Calculated properties

1. Zn₃SeTe₂ in P3m1, no. 156: PBEsol+D3 computed lowest direct band-gap energy E_dir 0.547 eV
2. CdHg3Te4 in P-43m: GGA-PBEsol incompressibility 42 GPa
3. ZrSi₃Ge₄ in Amm2, no. 38: GGA-PBE average volume per atom 24.1 Å³ per atom
4. ordered Ge₀.₂₅Si₀.₇₅O₂ in P3, no. 143: PBE0@PBE computed lowest direct band-gap energy E_dir 7.467 eV